Calculated properties

compound  space group  case  method  result
LiOsSnV  F-43m  -  SCAN  mean atomic volume 14.5 Å³ per atom
B2HfIr2  I4/mmm  -  HSE06  lowest zone-center optical phonon frequency (negative if imaginary) 110.9 cm⁻¹
S4Se4Sn3Zr  P3m1  -  SCAN+rVV10  mean atomic volume 24.8 Å³ per atom
LiPSn  R-3m  -  r2SCAN  mean atomic volume 20.6 Å³ per atom
ordered Sn0.5Ge0.25Si0.25  R3m  -  PBEsol  stiffness matrix element C33 110.5 GPa; stiffness matrix element C44 27.84 GPa; Voigt-Reuss-Hill Poisson ratio ν_VRH 0.267; empirical Vickers hardness estimate 4.568 GPa; longitudinal sound speed in the polycrystalline material 4.346 km/s; polycrystalline shear wave velocity 2.449 km/s
CoMo6Ru  Pm-3  -  PET-OMat-S (machine-learned potential)  longitudinal sound speed in the polycrystalline material 6.171 km/s; polycrystalline shear wave velocity 3.130 km/s; Debye temperature from elastic constants 423.9 K
GeSiC  Imm2  +1.5% uniaxial strain along [100]  WC  near-Fermi-level density of states (DOS, window half-width ≈ 0.2 eV) 0.072 states/eV per atom
BaIn2Se2Te2  C2  -  HSE06  average distance from Te to its 2 nearest neighbors 2.797 angstrom; average distance from Se to its 2 nearest neighbors 2.618 angstrom